First-principles data

Si(100)-(2×1):Cl with one Cl per dimer atom versus amorphous SiO2 with 4.1 OH nm⁻², initial uptake of (1-ethyl-1,4-cyclohexadiene)(ethylbenzene)ruthenium with no inhibitor, precursor supplied at 10 Pa by transition-state theory on r²SCAN+rVV10 (no better than guessing on published processes) (remark: this method missed its lab check on sticking probabilities; first steps on ideal surfaces, not a film's selectivity; one patch of a glass that a learned potential made; the limits are for a further step that takes 1 s or no time; the reference surface relaxed to a lower form; the slab has a lower form; this approach missed its lab check on selectivity; uptake on Cl-terminated Si may be too low; uptake on SiO2 is rough) -> lower limit of log10 of the uptake rate on Cl-terminated Si over that on SiO2 (150 °C) -19.3, upper limit of log10 of the uptake rate on Cl-terminated Si over that on SiO2 (350 °C) -5.9